DFT results

## K3NaS2O8 (P-3m1)
DFT-PBEsol results
elastic constant C33: 71.64 GPa
elastic constant C44: 17.85 GPa
Poisson's ratio (Hill average): 0.251
longitudinal speed of sound in a polycrystal: 4.776 km/s
transverse speed of sound in a polycrystal: 2.755 km/s
elastic Debye temperature: 373.1 K

## wurtzite zinc telluride (P6_3mc)
DFT (LDA) results
elastic constant C33: 95.20 GPa
elastic constant C44: 17.11 GPa